Within transition-state theory on optB88-vdW//r2SCAN+rVV10, the reaction O-H* + Ru(EtCp)(dmpd) → O-Ru(EtCp)* + Hdmpd (Ru(EtCp)(dmpd) = (2,4-dimethylpentadienyl)(ethylcyclopentadienyl)ruthenium) on methyl-terminated amorphous SiO2 with residual OH (2.8 Si-CH3 and 1.4 OH per nm²), a model of SiOCH (1.45 nm² slab cell, gas phase at 10 Pa) (remark: r2SCAN+rVV10 missed its lab check on sticking probabilities; one patch of a glass that a learned potential made; the saddle may be that of another motion; the slab may have a lower form) is found to have an Arrhenius activation energy of the surface reaction starting from the adsorbed state at 250 °C of 1.25 eV, a log k (base 10, k in s⁻¹) for the surface reaction from the adsorbed state at 250 °C of 0.9, a log10 of the reverse rate constant in s⁻¹ at 250 °C of 3.9 and a log10 of the forward rate per site in s⁻¹ at 250 °C, ignoring the reverse reaction of -2.9.